First-principles data

compound, system, theory, remark, intrinsic activation energy (adsorbed state to transition state) [eV], ΔETS (vs. separated reactants) [eV], backward activation energy from the adsorbed product complex [eV], effective barrier with desorption included (largest climb from any state to a later one along the reaction path) [eV]
α-cristobalite SiO₂(101) with a single-silanol density of 4.9 nm⁻², "reaction O-Si(SiCl3)Cl2* + OH → O-Si(SiCl3)Cl(OH)* + Cl (ligand's substitution by a radical; following O-H* + Si2Cl6 → O-Si(SiCl3)Cl2* + HCl; the grafted Si is bonded to one O of the surface; SiCl3 = trichlorosilyl), A_cell = 1.63 nm²", HSE06-D3(BJ)//r2SCAN+rVV10 with a ωB97M-V cluster correction, not checked against measurements; a barrierless path may exist, 0.07, -0.05, 0.90, 0.16